Simulation summary

Task: estimate the HSEsol result for B2 nickel monoaluminide [No. 221] (+4.5% shear strain between [001] and [110]).
Answer: lowest zone-centre optic mode frequency (negative when imaginary) 270.8 cm⁻¹

Q: What does PBEsol give for AsBi<sub>2</sub>Ca<sub>4</sub>Cu<sub>2</sub>Sb [No. 8] (remark: without LO-TO splitting)?
A: The highest optical phonon frequency at Γ is 242 cm⁻¹.